compound & symmetry & functional & energy of formation [eV per atom] \\
\hline
LiTiPdIn & F-43m & SCAN & -0.63 \\